hexagonal GaInO3 (space group P63/mmc, No. 194), -0.8% uniaxial strain along [0001]; DFT (PBEsol); strain energy 0.490 meV/atom; axial stress under uniaxial loading (tensile positive) -1.555 GPa
SiGe (space group Pmma), -1.5% biaxial strain in the (001) plane; Tersoff (force field); strain energy 4.603 meV/atom; average of the two in-plane principal stresses (tension taken as positive) -2.339 GPa